When In₅N₃As₂ [No. 139] is calculated with PET-OMAD-S (machine-learned potential), the lowest optical phonon at the zone centre (negative if imaginary) is -100.8 cm⁻¹.
We ran PET-OMat-S (machine-learned potential) on Ti₅Ir₃Ga₂ [No. 156] and found that its lowest optical phonon at the zone centre (negative if imaginary) is 33.01 cm⁻¹.
When CsMg₄Bi₃ [No. 123] is calculated with PET-OMat-S (machine-learned potential), the lowest optical phonon at the zone centre (negative if imaginary) is 33.78 cm⁻¹.
We ran PET-OMat-S (machine-learned potential) on TaTiV₅Pd [No. 71] and found that its lowest optical phonon at the zone centre (negative if imaginary) is 123.6 cm⁻¹.
When Mg₃ZnSTe₃ [No. 160] is calculated with DFT (PBEsol), the lowest optical phonon at the zone centre (negative if imaginary) is 30.27 cm⁻¹, the onset of strong absorption (10 per μm) is 2.900 eV, the reflectance at 589 nm is 23.43 %, the refractive index at 589 nm is 2.868, the extinction coefficient at 589 nm is 0.148 and the refractive index at 193 nm is 1.681.
We ran MACE-MPA-0 (machine-learned potential) on BeAu₂SiTe₄ [No. 121] and found that its lowest optical phonon at the zone centre (negative if imaginary) is 35.89 cm⁻¹.
When LaCoAuGa₂ [No. 129] is calculated with rVV10, the lowest optical phonon at the zone centre (negative if imaginary) is -101.2 cm⁻¹.
When TiCrIr₆ [No. 187] is calculated with hybrid DFT (HSE06), the lowest optical phonon at the zone centre (negative if imaginary) is 88.79 cm⁻¹.
When Al4Bi2SeS [I-4m2] is calculated with SevenNet-0 (machine-learned potential), the lowest optical phonon at the zone centre (negative if imaginary) is -215.9 cm⁻¹.
We ran MACE-MPA-0 (machine-learned potential) on SrAuO2 [R-3m] and found that its lowest optical phonon at the zone centre (negative if imaginary) is 82.02 cm⁻¹.
We ran DFT (PBEsol) on Cu5Al6 [Immm] and found that its lowest optical phonon at the zone centre (negative if imaginary) is 59.01 cm⁻¹.
We ran PET-OMat-S (machine-learned potential) on Ca₅Cd [No. 12] and found that its lowest optical phonon at the zone centre (negative if imaginary) is 42.03 cm⁻¹.
We ran DFT (PBEsol) on Li₈Pb [No. 139] and found that its lowest optical phonon at the zone centre (negative if imaginary) is 109.8 cm⁻¹.
When C₇H₈N₄Te [No. 4] is calculated with MACE-MPA-0+D3(BJ) (machine-learned potential), the lowest optical phonon at the zone centre (negative if imaginary) is 39.22 cm⁻¹.
We ran DFT (PBEsol) on Y2TiAg6 [P6/mmm] and found that its lowest optical phonon at the zone centre (negative if imaginary) is 50.61 cm⁻¹.
When TiZrBi [No. 129] is calculated with vdW-DF3-opt2, the lowest optical phonon at the zone centre (negative if imaginary) is 33.42 cm⁻¹.
We ran DFT (PBEsol) on BeAg₂HfS₄ [No. 121] and found that its lowest optical phonon at the zone centre (negative if imaginary) is 37.45 cm⁻¹.
We ran rVV10 on ordered ZrSe₁.₂Te₀.₈ [No. 164] and found that its lowest optical phonon at the zone centre (negative if imaginary) is 13.03 cm⁻¹.
We ran PET-OMat-S (machine-learned potential) on Ru6Zn5Sn [Cmmm] and found that its lowest optical phonon at the zone centre (negative if imaginary) is -55.77 cm⁻¹.
When Sr₃HfGeO₇ [No. 107] is calculated with MACE-MPA-0+D3(BJ) (machine-learned potential), the lowest optical phonon at the zone centre (negative if imaginary) is 68.41 cm⁻¹.
We ran PET-OMat-S (machine-learned potential) on Mg6RuS6O2 [I4/mmm] and found that its lowest optical phonon at the zone centre (negative if imaginary) is -207.4 cm⁻¹.
When NbCr₃Al₂C₂ [No. 156] is calculated with hybrid DFT (HSE06), the lowest optical phonon at the zone centre (negative if imaginary) is 103.5 cm⁻¹.
We ran PET-MAD-S 1.6 (machine-learned potential) on Ge₃Sn₃S₄Se₂ [No. 12] and found that its lowest optical phonon at the zone centre (negative if imaginary) is -131.1 cm⁻¹.
We ran EAM (force field) on FePtCo₁₄ [No. 38] and found that its lowest optical phonon at the zone centre (negative if imaginary) is 74.37 cm⁻¹.